At the r²SCAN level, orthorhombic BaMgTe2O7 in Ama2, no. 40 shows an E above hull of 0.0 meV/atom, a cohesion energy of 4.52 eV/atom, a ρ of 5.63 g/cm3 and a formation energy E_f calculated with spin–orbit coupling (SOC) of -1.946 eV/atom. At the r2SCAN+U and PBEsol+U level, CoGa2O4 in Imma shows a position of the strongest infrared absorption band of 375 cm⁻¹, an IR intensity of the most intense mode of 911 km/mol, a total infrared absorption intensity of 4341 km/mol and a maximum polar LO phonon wavenumber of 704 cm⁻¹. At the r2SCAN+rVV10 level, orthorhombic Na2MnTe2 in Ibam, no. 72 (at T = 300 K) shows a cubic-to-harmonic force ratio in percent at classical thermal displacements of 25, a 4ph percentage of the scattering rate of heat-carrying modes of 17 and a percentage of lattice thermal conductivity from wave-like tunnelling of 7. At the r²SCAN level, orthorhombic Cu2ZnGeSe2S2 in Fmm2, no. 42 shows a position of the strongest infrared absorption band of 272 cm⁻¹, an IR intensity of the most intense mode of 352 km/mol, a total infrared absorption intensity of 1483 km/mol and a maximum polar LO phonon wavenumber of 351 cm⁻¹.